DFT results

When La2IrPdCu (P4/nmm) is calculated with DFT (r2SCAN), the interband ε2 (0.5 eV) is 52, the interband ε2 (0.75 eV) is 36, the interband ε2 (1 eV) is 30, the interband ε2 (1.25 eV) is 21, the interband ε2 (1.5 eV) is 25 and the interband ε2 (2 eV) is 21.
We ran r2SCAN+rVV10 on O₇PuRb₁₂ (R-3, #148) and found that its energy of formation is -1.42 eV/atom.
When BaCoO₆Os (P312, #149) is calculated with r2SCAN+U, the electrons per atom (filled shells, O 2p) is 4.9 and the band centre from the valence band top (filled shells, O 2p) is -3.81 eV.
We ran DFT (r2SCAN) on NiRuP4 (P2/m) and found that its magnetisation is 0.038 T and its spin polarisation at Fermi level is 64 %.
We ran DFT (r2SCAN) on Ga₂VZr₆ (P-62m, #189) and found that its quadrupole coupling size (Ga) is 8.52 MHz and its highest NQR line (Ga) is 4.26 MHz.
When Bi₂MoTi₅ (I4/mmm, #139) is calculated with DFT (r2SCAN), the unscreened plasma energy of free electrons is 3.25 eV, the least unscreened plasma energy over polarisations is 2.87 eV, the lowest plasmon is 17.57 eV, the sunlight absorbed by an opaque piece is 44 %, the daylight through a 10 nm film is 18 % and the width of hyperbolic range is 0.00 eV.
When CuSiYb (P6₃/mmc, #194) is calculated with DFT (r2SCAN), the states at the Fermi level per eV per atom of its element (Yb 5d) is 0.33, the states at the Fermi level per eV per atom of its element (Yb 4f) is 3.62, the states at the Fermi level per eV per atom of its element (Cu 3d) is 0.13 and the states at the Fermi level per eV per atom of its element (Si 3p) is 0.52.
We ran DFT (r2SCAN) on LiNpS₂ (I4₁/amd, #141) and found that its nearest neighbours (Li–S) is 2.79 Å and its nearest neighbours (Np–S) is 2.79 Å.